{"compound": "trigonal Cd3S2Se", "space_group": "P3m1", "method": "DFT (PBE)", "mean electron effective mass [electron masses]": 0.10}
{"compound": "orthorhombic BaPbTi2O6", "space_group": "Pmm2", "system": "(001) biaxial strain, ε_∥ = +3%, ε_⊥ = 0", "method": "DFT (PBEsol)", "remark": "doubtful", "mean electron effective mass [electron masses]": 0.75}
{"compound": "Y2ScInN4", "space_group": "R-3m", "system": "+3% biaxial strain in the (10-10) plane", "method": "DFT (PBE)", "remark": "doubtful", "mean electron effective mass [electron masses]": 0.46}
{"compound": "HfZr3S8", "system": "free-standing 2D crystal", "method": "DFT (r2SCAN)", "mean electron effective mass [electron masses]": 0.48}
{"compound": "SD-Li2PNO2", "system": "+2% biaxial strain parallel to (010)", "method": "DFT (r2SCAN)", "mean electron effective mass [electron masses]": 0.57}
{"compound": "Ge2SiN4", "space_group": "Cc", "system": "-3% uniaxial strain along [010], other dimensions held", "method": "DFT (LDA)", "mean electron effective mass [electron masses]": 0.37}
{"compound": "rhombohedral PbHgSSe", "space_group": "R3m", "method": "LAK", "mean electron effective mass [electron masses]": 0.20}
{"compound": "orthorhombic AgMg2GaSe4", "space_group": "Pmn21", "system": "+2.4% biaxial strain parallel to (010)", "method": "DFT (r2SCAN)", "mean electron effective mass [electron masses]": 0.17}
{"compound": "rhombohedral Sc2In2GaN5", "space_group": "R3m", "method": "DFT (PBEsol)", "mean electron effective mass [electron masses]": 0.35}
{"compound": "tetragonal HgIn2S4 (mercury thioindate)", "space_group": "P-42m", "method": "DFT (PBE)", "mean electron effective mass [electron masses]": 0.16}
{"compound": "monoclinic CaCdBr4", "space_group": "P2/m", "method": "PBE+D4", "mean electron effective mass [electron masses]": 0.37}
{"compound": "orthorhombic Ag2PbGeTe4", "space_group": "Ama2", "system": "-0.8% biaxial strain parallel to (001)", "method": "DFT (r2SCAN)", "mean electron effective mass [electron masses]": 0.79}